DFT-r2SCAN run on zincblende boron phosphide(110) surface in #216 finished: surface energy γ = 2.10 J/m^2